## TlBiSe2 (space group R-3m), neutral Bi-on-Tl antisite, 28-atom cell
PBE0 results
highest spin magnetic moment among all atomic sites: 0.000 μ_B

## AuIn2 (space group Fm-3m), (110) surface, 4.6 Å film
PBE results
remark: doubtful: it includes the strain energy of another functional's geometry
γ_surf: 0.55 J m-2

## WN (10-10) surface (space group P6_3mc, no. 186), 7.5 Å thick film
PBE results
density of states within about 0.4 eV of the Fermi energy: 0.574 states/eV per atom

## ZrCoNiSi2 (space group I-4m2, no. 119), tantalum-for-zirconium substitution, site fraction 1/5
PBEsol results
density of states within about 0.4 eV of the Fermi energy: 0.657 states/eV per atom
DOS spin polarization near EF: 1.96 %
highest spin magnetic moment among all atomic sites: 0.313 μ_B

## orthorhombic Ca2Sn, strontium-for-calcium substitution (4-fold site), site fraction 1/16
PBE results
energy of substitution: 0.24 eV

## Heusler Co2MnGa (space group Fm-3m), (110) surface, 8.0 Å film
PBEsol results
γ_surf: 2.49 J m-2

## ordered Ge0.25Si0.75O2 (space group C2, no. 5), aluminum-for-silicon substitution (site 2 of 2), site fraction 1/6
PBEsol results
lattice constant a: 7.209 Å
lattice constant b: 7.195 Å
c: 6.999 Å
⟨d⟩ from the doped site to its 4 NNs: 1.748 Å
volumetric strain based on volume per atom: 3.811 %

## Mg2Cd6S3Se5 (space group Cm, no. 8)
PBE results
atomic volume: 27.6 Å³/atom